With HSE, we obtain for Zn_Si near the a-SiO₂/a-InGaZnO₄ interface (layer: amorphous SiO₂, distance from interface 2: 5.7 Å, bonded atoms: 4 O) (remark: one site in one model; a metastable level; includes a wider rearrangement of the stack; this method missed its lab check; includes rebonding) a vertical CTL (-2 → -1) referenced to the VBM of a-InGaZnO₄ of 0.68 eV, a structural relaxation energy after vertical charging, q = -2 to q = -1 of 1.32 eV and a configuration-coordinate difference ΔQ between the -1 and -2 charge states of 23.9 amu^½ Å.